DFT results

YSc2In2N5 (Imm2, #44) by DFT-PBE (remark: doubtful: it includes the strain energy of another functional's geometry) → ΔHf -1.13 eV atom⁻¹
NbWCN (Pmm2, #25), V_W^{0} defect, cell size N_atoms = 32 by DFT-PBE → avg. 1NN radial relaxation around the defect (+ outward, − inward) 0.122 angstrom, maximum host-atom displacement 0.146 angstrom
ordered ZnS0.4Se0.4Te0.2 (R3m, #160), (11-20) face, film thickness 7.9 Å by DFT-PBEsol → electron affinity χ 3.61 eV
LaGdY10 (Cm) by SevenNet-0 (machine-learned potential) → average volume per atom 33.0 Å^3/atom
NbWSe4 (Cm, #8), 2D form, 3-layer by DFT (LDA) → calculated band gap Eg 0.00 eV
AgAlSb4O12 (P2/m, #10) by DFT (LDA) (remark: doubtful) → density of states within about 0.4 eV of the Fermi energy 0.078 states/eV per atom
In4PAs3 (R3m), neutral As vacancy (site 1 of 3), 32-atom cell, from the pure elements by DFT-PBE (remark: doubtful: it includes the strain energy of another functional's geometry) → E_f 1.98 eV
ordered In0.2Ga0.8As0.6Sb0.4 (Imm2, #44), (010) face, film thickness 4.3 Å by DFT-PBE → mean nearest-neighbour (NN) spacing 2.519 angstrom, separation of the film's two opposite outermost atomic planes 3.962 angstrom, shortest nearest-neighbor distance 2.423 angstrom
Mg3Sb2 (C2/m, #12), Sb_i^{0} defect, biaxially strained by -2% in the (10-10) plane, cell of 30 atoms by DFT-PBEsol → maximum host-atom displacement 0.171 angstrom
ordered Ta0.5Nb0.5SF2 (P4/mmm, #123), V_Nb^{0} defect, 32-atom supercell, referenced to the pure elements by DFT-PBEsol → E_f 1.90 eV
L10 NiFe, (110) face, film thickness 10.5 Å by DFT-PBEsol → surface energy σ 2.75 J/m²
AlBAs2 (R3m, #160) by DFT-PBEsol → average volume per atom 18.2 Å^3/atom
PtNi2 (Immm, #71), (001) face, film thickness 3.9 Å by DFT-PBEsol → surface energy σ 2.36 J/m²
SrPd2AsP (I4mm) by vdW-DF-cx → density of states within about 0.4 eV of the Fermi energy 0.422 states/eV per atom
2H-WSe2 (P63/mmc), V substituting for W, 1 in 8 by r2SCAN+rVV10 (remark: doubtful: the moment doesn't fit the electron count, so bands are partly filled on this k-mesh) → total spin magnetic moment of the cell 0.687 Bohr magnetons, maximum spin magnetic moment on a single atom 0.520 Bohr magnetons
BiSbTe3 (P2_1/m, #11), 2D form, layer number N = 1 by PBE0@PBE → ionization potential (IP) 5.62 eV